DFT results

Compound, Space group, Theory, E(VB) − E(VB−1) [eV]
Cs2SrH2Cl2, I4/mmm, r2SCAN+rVV10, 0.00
BaTaVO6, P3, r2SCAN meta-GGA, 0.14